orthorhombic Sn2CaF11 (space group No. 72)
functional: r2SCAN meta-GGA
average Bader volume of Ca: 12.3 Å3
average Bader volume of Sn: 9.3 Å3
average Bader volume of F: 15.5 Å3

cubic Na6O5PI (space group No. 216)
functional: r2SCAN meta-GGA
average Bader volume of Na: 9.3 Å3
average Bader volume of P: 2.9 Å3
average Bader volume of O: 19.6 Å3
average Bader volume of I: 52.9 Å3

tetragonal In4AuAg15 (space group No. 123)
functional: r2SCAN meta-GGA
average Bader volume of Ag: 18.0 Å3
average Bader volume of Au: 20.2 Å3
average Bader volume of In: 18.4 Å3

tetragonal ZnAuHf4 (space group No. 123)
functional: r2SCAN meta-GGA
average Bader volume of Hf: 17.9 Å3
average Bader volume of Au: 24.8 Å3
average Bader volume of Zn: 20.2 Å3

monoclinic PaHg2Cs3Se6 (space group No. 12)
functional: r²SCAN+rVV10
average Bader volume of Cs: 37.6 Å3
average Bader volume of Hg: 27.7 Å3
average Bader volume of Pa: 20.4 Å3
average Bader volume of Se: 36.2 Å3

monoclinic Bi2BaF8 (space group No. 12)
functional: r2SCAN meta-GGA
average Bader volume of Ba: 23.4 Å3
average Bader volume of Bi: 15.9 Å3
average Bader volume of F: 14.0 Å3

triclinic NbTiBiO6 (space group No. 1)
functional: r2SCAN meta-GGA
average Bader volume of Bi: 17.9 Å3
average Bader volume of Ti: 7.1 Å3
average Bader volume of Nb: 9.3 Å3
average Bader volume of O: 14.4 Å3

Y3Pd4Sn4 (space group Immm)
functional: r2SCAN meta-GGA
average Bader volume of Y: 16.3 Å3
average Bader volume of Pd: 22.8 Å3
average Bader volume of Sn: 25.0 Å3

tetragonal Al4AuY5 (space group No. 123)
functional: r2SCAN meta-GGA
average Bader volume of Y: 17.3 Å3
average Bader volume of Au: 31.0 Å3
average Bader volume of Al: 29.2 Å3

monoclinic Ga5Mg2 (space group No. 12)
functional: r2SCAN meta-GGA
average Bader volume of Mg: 6.5 Å3
average Bader volume of Ga: 22.7 Å3

tetragonal Al2Ni2Y (space group No. 129)
functional: r2SCAN meta-GGA
average Bader volume of Y: 15.3 Å3
average Bader volume of Ni: 23.4 Å3
average Bader volume of Al: 9.5 Å3

monoclinic MgCa3Br2Cl6 (space group No. 12)
functional: r²SCAN+rVV10
average Bader volume of Ca: 13.3 Å3
average Bader volume of Mg: 5.7 Å3
average Bader volume of Br: 39.5 Å3
average Bader volume of Cl: 33.3 Å3

rhombohedral Rh3LiK4O8 (space group No. 166)
functional: r2SCAN meta-GGA
average Bader volume of K: 15.9 Å3
average Bader volume of Li: 3.2 Å3
average Bader volume of Rh: 12.0 Å3
average Bader volume of O: 12.1 Å3

ScPd6Sn (space group P4/mmm)
functional: r2SCAN meta-GGA
average Bader volume of Sc: 9.9 Å3
average Bader volume of Pd: 16.9 Å3
average Bader volume of Sn: 15.4 Å3

triclinic C13H11ClN2O2 (space group No. 2)
functional: r²SCAN+rVV10
average Bader volume of C: 10.3 Å3
average Bader volume of H: 5.7 Å3
average Bader volume of O: 16.9 Å3
average Bader volume of N: 10.3 Å3
average Bader volume of Cl: 35.9 Å3

monoclinic PaSm2K2Se6 (space group No. 12)
functional: r²SCAN+rVV10
average Bader volume of K: 22.2 Å3
average Bader volume of Sm: 18.7 Å3
average Bader volume of Pa: 21.4 Å3
average Bader volume of Se: 40.3 Å3

hexagonal Sn3PdRh2Mg3 (space group No. 189)
functional: r2SCAN meta-GGA
average Bader volume of Mg: 5.8 Å3
average Bader volume of Rh: 23.0 Å3
average Bader volume of Pd: 26.6 Å3
average Bader volume of Sn: 23.6 Å3

AuGaS2 (space group Pc)
functional: r2SCAN meta-GGA
average Bader volume of Au: 25.1 Å3
average Bader volume of Ga: 13.0 Å3
average Bader volume of S: 25.3 Å3

MoRh2Ir (space group Amm2)
functional: r2SCAN meta-GGA
average Bader volume of Mo: 12.2 Å3
average Bader volume of Rh: 14.2 Å3
average Bader volume of Ir: 16.0 Å3

orthorhombic SnCdFr2 (space group No. 63)
functional: r2SCAN meta-GGA
average Bader volume of Fr: 50.3 Å3
average Bader volume of Cd: 40.2 Å3
average Bader volume of Sn: 54.7 Å3

monoclinic ZnBiF5 (space group No. 14)
functional: r2SCAN meta-GGA
average Bader volume of Bi: 18.7 Å3
average Bader volume of Zn: 8.8 Å3
average Bader volume of F: 14.2 Å3

tetragonal Ir2TiZrCa (space group No. 119)
functional: r2SCAN meta-GGA
average Bader volume of Ca: 14.2 Å3
average Bader volume of Zr: 15.0 Å3
average Bader volume of Ti: 11.7 Å3
average Bader volume of Ir: 31.9 Å3

monoclinic BiAcO4 (space group No. 14)
functional: r2SCAN meta-GGA
average Bader volume of Bi: 13.1 Å3
average Bader volume of Ac: 21.7 Å3
average Bader volume of O: 14.9 Å3

trigonal CuIrLi2H6 (space group No. 164)
functional: r2SCAN meta-GGA
average Bader volume of Li: 3.9 Å3
average Bader volume of Ir: 20.4 Å3
average Bader volume of Cu: 18.9 Å3
average Bader volume of H: 8.3 Å3